Calculated properties

| Crystal | Space group | System | Theory | Remark | Formation energy per atom [eV/atom] |
|---|---|---|---|---|---|
| ordered SbTa0.5Nb0.5C2 | #156 | superlattice period 2 + 2 | r2SCAN+D3(BJ) | - | 0.60 |
| Ag3Au3In2 | #187 | - | r2SCAN+D3(BJ) | doubtful: it includes the strain energy of another functional's geometry | -0.13 |